Calculated properties

crystal, space group, system, theory, energy required to interchange two atoms on nearby lattice sites [eV]
CuO4V, "Imma, No. 74", "Cu and V on each other's sites, charge: 0", r2SCAN+rVV10, 0.64